DFT results

FeCdF4 (#140) / PBE+U / net spin moment 0.00 μ_B/atom
AgAsO2 (C2/m) / GGA-PBEsol / computed Eg (direct) 2.139 eV